DFT results

formula; space group; method; net spin moment [μB per atom]
tetragonal AgCd₂InS₄; I4̄2m; r²SCAN; 0.00
PaNi3; R-3m; r²SCAN; 0.00
hexagonal ThFeCo₄; P6̄m2; r²SCAN; 1.39
Ba2Ru7O18; P-1; r²SCAN; 0.00
tetragonal Bi₈Rh₈O₂₇; P4̄m2; r²SCAN; 0.00
orthorhombic GeS₂F₁₂; Pnnm; r2SCAN+rVV10; 0.00
rhombohedral Li₂Ni₃Sb₂; R3m; r²SCAN; 0.00
SnNb2Si(PO4)6; R3; r2SCANh; 0.00
Zr3PbC; Pm-3m; r²SCAN; 0.00
monoclinic ScIn₁₅Te₈Se₁₆; Cm; HSEsol; 0.00
tetragonal zinc indium selenide; I4̄; r2SCAN+rVV10; 0.00
AsTeSe; C2/m; r²SCAN; 0.00
tetragonal Au₃InGa₂Se₆; I4̄; HSE06+D3; 0.00
orthorhombic NbMoO₄; Cmmm; r2SCAN+U+rVV10; 0.00
trigonal calcium thioaluminate; P3̄m1; r2SCAN+rVV10; 0.00
rhombohedral copper(I) hexafluoroantimonate; R3̄; r²SCAN; 0.00